gas-phase ligand exchange between NbCl5 and GeH4 to form NbHCl4 and GeH3Cl by PW6B95-D3(BJ)//ωB97X-D3(BJ) (remark: not checked against measurements) -> enthalpy change of the reaction at 298 K 38.7 kJ/mol
AlCl3I* → AlCl2I* + Cl* step on the (101) face of Al/Cu-terminated θ-CuAl2 by harmonic transition-state theory on rev-vdW-DF2 (remark: this method missed its lab check on barriers) -> log10(kf/s⁻¹) at 200 °C 12.4, log10(kf/s⁻¹) at 300 °C 12.4, log10(kf/s⁻¹) at 400 °C 12.4, base-10 logarithm of the per-site reverse rate constant in s⁻¹ at 300 °C and unit coverages 7.6
V_O defect in the interface region of GeO2 on Ge(111), a-GeO2 side, 1.4 Å from interface 1, site with 2 Ge nearest neighbors by DFT (r2SCAN) (remark: one site in one model; shallow levels aren't counted) -> equilibrium charge state for any Fermi level position in the Ge gap 0.00 e
cleavage of the Sn–O bond by aqueous OH⁻ in the Sn(OH)3-OSn(OH)3 cluster model of SnO2, hydrolysis in 1 M etchant with 3 extra explicit solvent waters by PBE0-D3(BJ)/SMD//B3LYP-D4 (remark: this method missed its lab check; the metal has fewer neighbors than in many solids, so may react far more easily than its film; the metal may hold too few waters; ωB97M-V's barriers on metals are below measured ones; forms with a further bridge, which can be much lower, were left out) -> effective activation Gibbs energy at 25 °C (maximum rise above the lowest preceding minimum, reactants included) 42.7 kJ/mol, base-10 logarithm of the per-bond Eyring rate in s⁻¹ at 25 °C and an etchant concentration of 1 mol L⁻¹ 5.3
low-cristobalite SiO2 (101) facet terminated by single silanols at 4.9/nm², C atom (in C12H14O3Y; bonded to H, O and 2 C) of the adsorbed product of the step O-Y(MeCp)2* + O3 → O-Y(MeCp)(MeCpO3)* (earlier: Y(MeCp)3 binds at O-H and loses MeCp as MeCpH), adsorbed at an areal density of 0.61/nm² by r2SCAN on r2SCAN+rVV10 geometries (remark: the product may have lower forms) -> net Bader charge of the carbon atom in the ground state 0.37 e, QTAIM charge of C in the presence of the core hole, including the hole's charge -0.61 e, core-hole-induced increase in the adsorbate's Bader electron count (overestimates CT) 0.07
bare WC(0001), ending in W, ordered monolayer of the thiol C10H5F17S (R-SH → RS* + ½ H2, R = 1H,1H,2H,2H-perfluorodecyl), surface density 3.42 molecules per nm², 1 in each cell by r2SCAN+rVV10 on rev-vdW-DF2 geometries (remark: this kind of calculation missed its lab check; such changes were mostly too negative) -> Φ_coated − Φ_uncoated -0.95 eV
clean a-InGaZnO4, band of the antisymmetric Al-C stretch of CH3 bonded to Al (mixed with the skeletal bend at Al bonded to two C and two O; one mode per cell) at the reacting site before the step AlMe2* → AlMe* + Me* (earlier: AlMe3 monomer dissociates at its bond to Me), cell area 1.2 nm² by r2SCAN+rVV10 (remark: one small patch, and a learned potential made the glass) -> average length of the stretching bonds 1.971 Å, Cartesian IFC between the bonded atoms in the bond direction 11.0 eV/Å², band composition (share of the assigned motion) 46 %
tetragonal niobium arsenide in I41md, free-standing 2.95 nm thick (001) film, 20 atomic planes, different top and bottom terminations (top: Nb), ordered array of 8.3 O adatoms per nm² on the upper surface, at 300 K, current flow in the better-conducting in-plane ⟨100⟩ direction by PBEsol on rescaled r2SCAN geometries (remark: not checked against measurements) -> width-normalized ballistic conductance 6.93 G₀/nm, ballistic conductance per unit cross-sectional area 0.184 ×10¹⁵ S/m², ballistic conductance per area normalized to the bulk value 3.39, bulk-normalized conductivity (CRTA, same τ as bulk) 2.81, ballistic conductance ratio G/G_clean (same crystallographic direction) 0.769
clean β-Si3N4(0001) surface, N atom (in C6H17N2Si; bonded to 2 C and Si, and to Si of the surface; N-C 1.49 to 1.50 Å, N-Si 2.14 Å, N-surface Si 1.80 Å) of reacted SiMe2(NMe2)2 (split into C6H17N2Si (on N and Si) and H (on N)), adsorbed at an areal density of 0.67/nm² by r2SCAN ΔSCF on r2SCAN+rVV10 geometries (remark: not checked against measurements; the surface is metastable, as it has a lower form; other products may be lower) -> N 1s core-electron binding energy shift (ΔCEBE) from N with 2 C and one Si as bonded neighbors in an isolated Me2Si(NMe2)2 molecule 1.46 eV, initial-state shift ΔE_init(N 1s) relative to N bonded to 2 C and Si in a free SiMe2(NMe2)2 molecule 3.01 eV, N 1s core-level shift due to final-state relaxation (reference: nitrogen attached to 2 C and one Si in an isolated SiMe2(NMe2)2 molecule) -1.55 eV
the reaction CH3C(O)2CHC(CH)O* + O* → CH3C(O)2CHC(C)O* + OH* on Ir(100) by optB88-vdW//rev-vdW-DF2 (remark: not checked against measurements) -> ΔE_rxn (species adsorbed separately) 0.04 eV
rutile tin dioxide in P42/mnm, Sb_Sn-Al_Sn complex, minimum-energy configuration at every charge state by hybrid DFT (HSE06) (remark: the supercell may bias an open shell's anisotropy; not checked against measurements) -> lowest of the three principal elastic dipole components, charge +1, Fermi level pinned to the VBM (positive = lattice dilation) -19.9 eV, middle of the three eigenvalues of the elastic dipole P, charge state q = +1, Fermi level pinned at the VBM, P > 0 for expansion -16.0 eV, highest principal component of the elastic dipole tensor, P_max (charge state +1, Fermi level at the valence band maximum, positive for expansion of the host) -3.6 eV
non-crystalline In–Ga–Zn oxide with [In]:[Ga]:[Zn] = 1:1:4, O atom (bonded to 1 Ga and 3 Zn; 2.79 Å from the defect) at an O vacancy with one H 2.9 Å away (charge -1; as H on metal; the missing O was bonded to 4 Zn; the metals nearest to the vacant site are Zn at 1.1 Å, Zn at 1.6 Å, Zn at 2.2 Å, Zn at 3.2 Å and Zn at 3.3 Å) by DFT (r2SCAN) (remark: such values missed their lab check; a learned potential made the glass; metals trap two of the electrons, and in HSE06 such forms are almost never as stable as charge +1; includes a lasting rearrangement of the glass) -> ¹⁷O quadrupole coupling C_Q (eQV_zz/h) -0.92 MHz, electric field gradient asymmetry parameter 0.74
hexagonal aluminum nitride in P63mc, C on Al's site at the threading mixed (a+c) dislocation, b = 1/3⟨11-23⟩, line direction [0001], slip plane (1-100), lowest-energy core found, one defect every 10.0 Å along the line by HSE06 on r2SCAN geometries (remark: not checked against measurements) -> stable q (core site, EF − EV = Eg/2) 1 e, lowest-formation-energy charge state in the bulk crystal, EF at midgap 1 e, Fermi level above the bulk VBM at which the defect at the core changes between charge states +1 and -1 3.60 eV, +1/0 charge-state transition energy in the bulk crystal, away from the dislocation, referenced to the bulk valence band edge 3.95 eV, 0/-1 charge-state transition energy in the bulk crystal, away from the dislocation, referenced to the bulk valence band edge 3.99 eV
zircon-type hafnium silicate, B_Si-B_Si complex, charge -1, spin 1/2, about C1 symmetry, nucleus: Hf with 8 O at 2.08 to 2.37 Å, 2.32 Å from the atom with the most spin by DD-PBE0 on HSE06 geometries (remark: this charge is never the stable one) -> N↑ − N↓ in the atom's Voronoi cell -0.011 electrons
(111)-oriented germanium in which every top surface atom carries one H atom, etch step (*Ge)SiF3 → *GeF + SiF2(g) (SiF2 leaving), 1.25 nm² surface cell by HSE06-D3(BJ)//r2SCAN+rVV10 (remark: not checked against measurements) -> ΔE to the adsorbed products, before desorption 2.70 eV
O-covered Mo(110) (0.50 ML, threefold sites, 2×1), C atom (in C12H30HfN3; bonded to 3 H and C; one of 6 alike) of reacted Hf(NEt2)4 (split into C12H30HfN3 (on O) and C4H10N (on Mo)), adsorbed at an areal density of 0.55/nm² by RPBE ΔSCF on r2SCAN+rVV10 geometries (remark: its lab check passed, but had no case like this; other products may be lower) -> C 1s binding energy (referenced to the Fermi level, calibrated to one measured line) 284.59 eV
2×1 reconstructed Si0.5Ge0.5(100) surface, each dimer atom bearing one H, with O added at a density of 6.5 per square nanometre, recoil ejection of SiO from the surface, kick along the outward normal to the group SiO as a whole with ligands that it shared with its neighbours, which has 2 Si-Si, 1 Si-Ge and 1 O-Si bonds to the surface and whose Si lies 3.56 Å below the highest atom, 1.22 nm² cell at 0 K, one trajectory after a recoil of 11.18 eV by r2SCAN molecular dynamics -> Ek of SiO normal to the surface (t = 7.82 fs) 9.53 eV, Ek of SiO normal to the surface (t = 16.11 fs) 6.62 eV, Ek of SiO normal to the surface (t = 26.53 fs) 3.99 eV, Ek of SiO normal to the surface (t = 40.03 fs) 2.72 eV, Ek of SiO normal to the surface (t = 55.03 fs) 2.34 eV, Ek of SiO normal to the surface (t = 71.53 fs) 2.15 eV
single Mn adatom on clean GaN(10-10) by transition-state theory on HSE06//r2SCAN+rVV10 (remark: the same calculation in r2SCAN+rVV10 missed its lab check on barriers; the adatom is metastable, as it's lower once it enters or rearranges the surface; the prefactor is assumed, and may be tenfold off) -> single-path hopping rate in the second most favourable direction at 25 °C 1e-10 s⁻¹, single-path hopping rate in the second most favourable direction at 100 °C 4.8e-06 s⁻¹, single-path hopping rate in the second most favourable direction at 250 °C 1.1 s⁻¹, single-path hopping rate in the second most favourable direction at 400 °C 1100 s⁻¹
monoclinic zirconia, Nb_Zr-Hf_Zr complex, charge -1, spin 1, about C1 symmetry, nucleus: Zr with 7 O at 2.07 to 2.26 Å, 3.43 Å from the atom with the most spin by hybrid DFT (HSE06) -> N↑ − N↓ in the atom's Voronoi cell 0.009 electrons, s-orbital spin population in the atom's PAW sphere 0.002 electrons, atomic d spin population ρd (PAW sphere) 0.006 electrons
zinc- and titanium-codoped wurtzite GaN, with 8.33% and 8.33% of cation sites occupied, respectively, film orientation (0001), biaxial strain -2%, one Ga40Zn4Ti4N48 SQS, switching path: uniform, via layered hexagonal by r2SCAN+rVV10 -> average anion displacement relative to the cations 1.336 Å, effective charge per anion over the polarisation reversal path -2.92 e
extra Co atom in ordinary-density amorphous SiO2 built by bond switching, averaged over the lowest-energy site in each cell by r2SCAN+rVV10 on r2SCAN geometries (remark: not checked against measurements; the glass is a bond-switching model) -> charge-state transition level (+/2+) referenced to the VBM 1.83 eV, charge-state transition level (0/+) referenced to the VBM 4.07 eV, charge-state transition level (−/0) referenced to the VBM 4.74 eV
oxygen interstitial (O_i) in a-In-Ga-Zn-O with In:Ga:Zn = 2:1:3, at a site where it rests at charge 0 as a peroxide ion, with O bonded to Zn at 1.98 Å, Zn at 2.06 Å, Zn at 2.07 Å, and O bonded to Zn at 1.92 Å, In at 2.20 Å, Fermi level at the conduction band minimum, against ½O2 by HISS (remark: a learned potential made the glass; not checked against measurements, and a related check on crystals missed; one site in one model) -> E_form, charge state 0 0.48 eV, E_form, charge state -2 -1.83 eV
bare Ru(0001), band of the in-plane vibration of H bonded to three Ru (the lower in wavenumber of 2 such; one mode per cell) at the reacting site after the step NMe2* → MeN=CH2* + H* (earlier: NMe2 is adsorbed alone), 1.0 nm² cell by r2SCAN+rVV10 (remark: such values missed their lab check in r2SCAN+rVV10; the product may have lower forms) -> harmonic frequency 804 cm-1, vibrational wavenumber in the harmonic approximation with hydrogen exchanged for deuterium 569 cm-1
thermal Rh ALD (CpRh(COD) + O3) on Rh(211), doses: 10 Pa for 2 s then 100 Pa for 10 s, with 5 s purges, cod: 1,5-cyclooctadiene by a mean-field microkinetic model on rev-vdW-DF2 (worse than guessing on published processes) (remark: this model missed its lab check; depends on steps whose barriers are unknown; every site acts as a step edge in the model; the precursor already loosens a ligand as it lands; the model has no sink for the precursor's carbon, so any that stays limits growth; crowding rests on a rough rule; saturation is unsure, as dense layers rebuild the surface; self-limited growth) -> net growth per cycle (GPC) of Rh at 200 °C 1.6 atoms/nm², net growth per cycle (GPC) of Rh at 300 °C 2.0 atoms/nm², net growth per cycle (GPC) of Rh at 400 °C 1.6 atoms/nm²
monoclinic hafnium oxide in P21/c, V_O-Nb_Hf complex, charge 0, spin 1/2, on the O site with 4 Hf at a mean 2.20 Å, about C1 symmetry, nucleus: Hf with 7 O at 2.04 to 2.26 Å, 3.32 Å from the atom with the most spin by PBEsol on HSE06 geometries -> N↑ − N↓ in the atom's Voronoi cell 0.004 electrons
amorphous In-Ga oxide (In:Ga = 1:2), Ga atom (neighbours O at 1.86, 1.91, 2.10 and 2.22 Å; H at 1.55 Å; nearest metal Ga at 2.90 Å; 1.55 Å from the defect) at an O vacancy holding two H (charge +2; as one H on metal and a hydroxyl; the missing O was bonded to 2 In and 1 Ga; nearest metals Ga at 1.9 Å, In at 2.7 Å, Ga at 3.0 Å, Ga at 3.2 Å and In at 3.4 Å) by DFT (r2SCAN) (remark: not checked against measurements; a learned potential made the glass; without the cell's charged background, about 0.2 eV higher per unit of positive charge; with the core hole its sign may differ) -> initial-state Ga 1s core-level binding energy shift relative to the Ga average in the defect-free film 0.31 eV, Ga 1s BE shift (initial state only, same atom, defective minus pristine) -0.01 eV
zinc-blende GaAs in F-43m, Ta on Ga's site, charge +1, 1 unpaired electron, no free-carrier scattering by HSE06 (partly with r2SCAN force constants) + T-matrix and Boltzmann transport (remark: the same calculation in r2SCAN missed its lab check on dopants that give free carriers; the defect's scattering is probably a little low; leaves out scattering by the defect's spin or reorientation; from a small supercell, whose images affect the defect strongly; rough, as its distortion may be an artifact of one k-point; the force constants are rough) -> lattice thermal conductivity at room temperature for a defect concentration of 1 × 10¹⁷ cm⁻³ 46.1 W/(m·K), phononic thermal conductivity at room temperature with 1 × 10¹⁸ defects per cubic centimeter 45.0 W/(m·K), κ_lat(300 K) at a defect concentration of 1×10¹⁹ cm⁻³ 38.5 W/(m·K), lattice contribution to the thermal conductivity at room temperature with 1 × 10²⁰ defects per cm³ 22.4 W/(m·K), phonon thermal conductivity at room temperature and a defect density of 1 × 10²¹ cm⁻³ 8.24 W/(m·K)
CdTe (F-43m) with Na on 6.25% of the Cd sites (9.0×10²⁰ cm⁻³), periodic array of neutral dopants, at the undoped r2SCAN+rVV10 lattice by DFT (r2SCAN) (remark: not checked against measurements) -> difference in Fermi level depth in the valence band (with SOC minus without, undoped host, rigid bands, equal hole count) 0.146 eV
substrate-free film of 6 cation layers cut parallel to (10-10) from a wurtzite-type GaN crystal (P63mc), 2×1 cell, bare, 1 Sc_Ga per 33 Å² cell, dopants in the second cation layer by r2SCAN on r2SCAN+rVV10 geometries (remark: not checked against measurements) -> solution energy (taking up rock-salt ScN and giving off wurtzite GaN) 0.982 eV per Sc, change in the vacuum level difference across the slab relative to the undoped slab (surface closer to the dopants minus surface farther away) -0.22 eV
cadmium telluride, Re_Cd defect, M_tot = 1 μ_B at q = +2, M_tot = 0 μ_B at q = +1 by DD-r2SCAN (remark: such values missed their lab check) -> luminescence band width at 0 K for capture of an electron by the defect with charge +2 0.12 eV, photoluminescence linewidth at 0 K for recombination of a valence-band hole with the defect in charge state +1 0.11 eV
Si–Si bond of the Si cluster SiH(OH)2–SiH3 oxidized by aqueous CH3C(O)OOH in the presence of HF, 3 additional explicit water molecules, 1 M preassociated etchant, stepwise oxidation by ωB97M-V/SMD//B3LYP-D4 (remark: this method missed its lab check) -> ΔEel(separated reactants → reactant complex) -49.0 kJ/mol, relative electronic energy of TS1 (Si–O formation and H transfer, separated reactants set to zero) 2.6 kJ/mol, electronic energy of formation of the first intermediate (adduct) from the isolated reactants -2.6 kJ/mol, ΔE_elec of the H-transfer transition state TS2 vs. separated reactants -0.8 kJ/mol, electronic energy of the second intermediate (adduct) relative to the isolated reactants -20.1 kJ/mol, electronic energy of the third transition state relative to the separated reactants (2 Si-O bonds form, Si-Si breaks and O-O breaks) 18.7 kJ/mol
hydroxylated alpha-Al2O3 (0001) carrying 15.3 × 10¹⁴ bridging OH/cm², band of the O-H stretch of weakly hydrogen-bonded OH bonded to two Al (the 2nd highest in wavenumber of 3 such; 2 modes per cell) at the reacting site after the step Ru(dmbd)(CO)3 → Ru(dmbd)(CO)2* + CO (dmbd = 2,3-dimethylbutadiene), cell area 1.4 nm² by DFT (PBEsol) (remark: not checked against measurements; the product may have lower forms) -> IR intensity per cell with the field normal to the surface 32 km/mol